Computed values

Formula, Symmetry, System, Method, Remark, Core-level Al 2p binding-energy shift (relative to the perfect crystal) [eV]
α-Al2O3, #167, "(H_i + V_O) complex, charge -1, atom: Al with 1 H at 1.53 Å and 5 O at 1.87 to 2.01 Å, 1.5 Å from the defect", HSE06 ΔSCF on r2SCAN geometries, "such values missed their lab check, which had only other elements", -1.20